First-principles data

When CuIBr (space group P2$_1$/c) is calculated with r²SCAN+U+rVV10, the mean Bader charge (Cu) is 0.54 e, the mean Bader charge (I) is -0.07 e and the mean Bader charge (Br) is -0.46 e.
We ran DFT-r2SCAN on Cu4Se3Br (space group Pmn21) and found that its mean Bader charge (Cu) is 0.52 e, its mean Bader charge (Se) is -0.53 e and its mean Bader charge (Br) is -0.50 e.